At the r2SCAN meta-GGA level, iron rhodium (FeRh) (space group R-3m) shows a bulk modulus of 214 GPa.